When Ni5SbTe2 in I4/mmm (at 4 GPa) is calculated with rVV10, the frequency of the lowest Γ-point optical mode (negative values denote imaginary frequencies) is 70.35 cm⁻¹.
We ran PET-OMAD-S (machine-learned potential) on cubic Lu6In2O in Fm-3m and found that its polycrystalline shear modulus in the Voigt-Reuss-Hill approximation is 32.67 GPa, its isotropic Young's modulus in the Voigt–Reuss–Hill (VRH) scheme is 84.92 GPa, its elastic constant C11 is 102.6 GPa, its elastic constant C12 is 54.59 GPa, its elastic constant C44 is 40.17 GPa and its Poisson's ratio from the Hill-averaged bulk and shear moduli is 0.299.
We ran rSCAN on rhombohedral RbK2LaBr6 in R3 and found that its calculated band gap is 4.6 eV.
When ScZrNi2 in Amm2 is calculated with r²SCAN, the N(E) within ~0.2 eV of EF is 0.670 states/eV per atom, the average vF is 3.419 10⁵ m/s, the orientationally averaged unscreened plasma frequency is 3.851 eV and the direction-averaged ρλ is 13.53 10⁻¹⁶ Ω m².
When monoclinic La2AgZn3 in Cm is calculated with PBEsol, the intrinsic resistivity at 300 K is 77 μΩ cm.
When orthorhombic LaPd4Zn in Cmmm (under biaxial strain of -3% in the (100) plane) is calculated with PET-OMat-S (machine-learned potential) (remark: without LO-TO splitting), the ω_max(Γ) is 259 cm⁻¹.
When trigonal Ga3Al3TeSe2S3 in P31m is calculated with rVV10 (remark: without LO-TO splitting), the ω_max(Γ) is 398 cm⁻¹.
We ran LDA on tetragonal Ba2AgCuTe2F2 in P-4m2 and found that its cell volume per atom is 22 A^3/atom.
We ran r²SCAN on AgInSnTe4 in I-4 and found that its cell volume per atom is 35 A^3/atom.
We ran PBEsol on monoclinic Ti3NbCo4Ni2Al2 in Cm (remark: doubtful: the cell and its end members may not have kept one structure) and found that its energy relative to the composition-weighted average of Ti2Co2NiAl and Nb2Co2NiAl in their Cmmm forms is 17.20 meV atom⁻¹.
We ran r2SCAN+D3(BJ) on NbMo3Se8 in P-6m2 and found that its frequency of the lowest Γ-point optical mode (negative values denote imaginary frequencies) is 17.35 cm⁻¹.
We ran SevenNet-l3i5 (machine-learned potential) on monoclinic Tl3TeBr in C2/m (under biaxial strain of +3% in the (100) plane) (remark: without LO-TO splitting) and found that its ω_max(Γ) is 89 cm⁻¹.